DFT results

- ZnMnAl4Se8 (P-4): DFT-r2SCAN total magnetic moment per atom 0.00 Bohr magnetons per atom
- BaLaMgO₆Ru (#146): DFT-r2SCAN total magnetic moment per atom 0.00 Bohr magnetons per atom
- antifluorite Li2Se (Fm-3m): DFT-r2SCAN total magnetic moment per atom 0.00 Bohr magnetons per atom
- AlZn (#166): DFT-r2SCAN total magnetic moment per atom 0.00 Bohr magnetons per atom
- Cl₂Er₂Sb (#164): r2SCAN+D4 (remark: 4f moments left out) total magnetic moment per atom 0.00 Bohr magnetons per atom
- InS₃Si (#148): r2SCAN+rVV10 total magnetic moment per atom 0.00 Bohr magnetons per atom
- Sc₅Te₂ (#63): DFT-PBEsol total magnetic moment per atom 0.00 Bohr magnetons per atom
- Zr4BN (Imma): DFT-PBEsol total magnetic moment per atom 0.00 Bohr magnetons per atom
- Cr₁₁Ru₄ (#136): DFT-r2SCAN total magnetic moment per atom 0.00 Bohr magnetons per atom
- CuPSr (#194): r2SCANh total magnetic moment per atom 0.00 Bohr magnetons per atom
- Sc6Cu2O (C2/m): DFT-r2SCAN (remark: the magnetic order is undecided) total magnetic moment per atom 0.12 Bohr magnetons per atom
- Ga₂Ni₃O₈Ti (#166): DFT-r2SCAN total magnetic moment per atom 0.00 Bohr magnetons per atom
- Nb₄RuTa₄ (#139): DFT-r2SCAN total magnetic moment per atom 0.00 Bohr magnetons per atom
- Cu₂SeSnTe₃Zn (#1): r2SCAN+rVV10 total magnetic moment per atom 0.00 Bohr magnetons per atom
- Cs₂O₈P₂Ti (#62): DFT-r2SCAN total magnetic moment per atom 0.00 Bohr magnetons per atom
- La₃O₆Sc (#148): r2SCAN+rVV10 total magnetic moment per atom 0.00 Bohr magnetons per atom
- O₅Sr₃Ti (#140): r2SCANh total magnetic moment per atom 0.00 Bohr magnetons per atom
- HgLi₂Se₄Si (#121): DFT-r2SCAN total magnetic moment per atom 0.00 Bohr magnetons per atom
- TiTa4S10 (R3m): DFT-r2SCAN (remark: the magnetic order is undecided) total magnetic moment per atom 0.18 Bohr magnetons per atom
- Y15Bi16NiO48 (P1): DFT-r2SCAN (remark: the magnetic order is undecided) total magnetic moment per atom 0.04 Bohr magnetons per atom
- CaCr2O4 (Fd-3m): r2SCAN+U total magnetic moment per atom 0.86 Bohr magnetons per atom
- WPd72Si23 (P1): DFT-r2SCAN total magnetic moment per atom 0.00 Bohr magnetons per atom
- AuGeLi₂ (#216): r2SCAN+rVV10 total magnetic moment per atom 0.00 Bohr magnetons per atom
- CsDy(C₂O₄)(SO₄)·H₂O (#14): DFT-r2SCAN (remark: 4f moments left out) total magnetic moment per atom 0.00 Bohr magnetons per atom
- In₂MgN₂ (#166): DFT-HSE06 total magnetic moment per atom 0.00 Bohr magnetons per atom
- MoP₂ (#36): DFT-r2SCAN total magnetic moment per atom 0.00 Bohr magnetons per atom
- LuZrCo4B4 (P4/mmm): DFT-r2SCAN total magnetic moment per atom 0.00 Bohr magnetons per atom
- AsKNa₂O₄ (#121): DFT-r2SCAN total magnetic moment per atom 0.00 Bohr magnetons per atom
- Ho₂NiSb₄ (#115): r2SCAN+rVV10 (remark: 4f moments left out) total magnetic moment per atom 0.00 Bohr magnetons per atom
- Ca₈O₁₆RuZr₃ (#12): DFT-r2SCAN (remark: the magnetic order is undecided) total magnetic moment per atom 0.07 Bohr magnetons per atom
- GdB3O6 (C2/c): DFT-r2SCAN (remark: the magnetic order is undecided) total magnetic moment per atom 0.70 Bohr magnetons per atom
- alpha-Si₂W: DFT-r2SCAN total magnetic moment per atom 0.00 Bohr magnetons per atom